{"formula": "CrP3O9", "sg": "P21/c", "xc": "r²SCAN+U", "hole eff. mass (a direction) [m_0]": 4.3}